| crystal | method | remark | out-of-plane high-frequency dielectric constant of the film |
|---|---|---|---|
| tetragonal MoO2(001) with a SiC2N4(100) (distorted by relaxation) overlayer | r²SCAN+rVV10 | carriers leaked into the film; this method missed its lab check | 2.39 |
| Fm-3m HfO2(110), distorted by relaxation, on P42/mnm IrO2(100) | r²SCAN+rVV10 | this method missed its lab check | 4.92 |
| TiN(100) with a monoclinic ZrO2(110) overlayer | r²SCAN+rVV10 | this method missed its lab check | 5.00 |
| P3221 SiO2(10-10) on Fm-3m Pt(111) | r²SCAN+rVV10 | this method missed its lab check | 2.43 |
| Ru(10-11) with an Y2SiO5(11-1) overlayer | r²SCAN+rVV10 | this method missed its lab check | 3.34 |
| P3121 GeO2(10-10) on I41/amd Mo2N(101) | r²SCAN+rVV10 | this method missed its lab check | 3.02 |
| hexagonal Co(0001) with a BaF2(111) overlayer | r²SCAN+rVV10 | this method missed its lab check | 2.30 |
| Ag(110) with a t-HfO2(100) (distorted by relaxation) overlayer | r²SCAN+rVV10 | this method missed its lab check | 4.89 |
| I41/amd TiO2(112) on monolayer MoS2 | r²SCAN+rVV10 | this method missed its lab check | 5.97 |
| Al(100) with a LaOF(001) overlayer | r²SCAN+rVV10 | this method missed its lab check | 3.15 |
| MoN(11-20) with an AlN(11-20) overlayer | r²SCAN+rVV10 | this method missed its lab check | 4.19 |
| Ir(100) with a monoclinic HfO2(10-1) overlayer | r²SCAN+rVV10 | this method missed its lab check | 4.43 |
| Ni(100) with a TeO2(100) overlayer | r²SCAN+rVV10 | this method missed its lab check | 5.02 |
| P-3m1 La2O3(0001) on Fm-3m Cu(111) | r²SCAN+rVV10 | this method missed its lab check | 4.42 |
| body-centered cubic W(110) with a SrF2(111) overlayer | r²SCAN+rVV10 | this method missed its lab check | 2.18 |
| Ta(100) with a La2SiO5(100) overlayer | r²SCAN+rVV10 | carriers leaked into the film; this method missed its lab check | 3.69 |
| P21/c HfO2(10-1) on Im-3m Mo(110) | r²SCAN+rVV10 | this method missed its lab check | 4.43 |
| Fe(100) with a SiC2N4(100) (distorted by relaxation) overlayer | r²SCAN+rVV10 | this method missed its lab check | 2.37 |
| R-3c LaAlO3(10-14), distorted by relaxation, on Im-3m W(110) | r²SCAN+rVV10 | this method missed its lab check | 4.41 |
| TiN(100) with a LaOF(001) overlayer | r²SCAN+rVV10 | this method missed its lab check | 3.15 |
| Ta(111) with a trigonal La2O3(0001) overlayer | r²SCAN+rVV10 | this method missed its lab check | 4.42 |
| I-42m Zr3GeO8(101) on Fm-3m Pt(111) | r²SCAN+rVV10 | this method missed its lab check | 4.86 |
| Fm-3m BaF2(111) on monolayer MoSe2 | r²SCAN+rVV10 | this method missed its lab check | 2.30 |
| Mo(110) with an YAlO3(001) overlayer | r²SCAN+rVV10 | this method missed its lab check | 3.94 |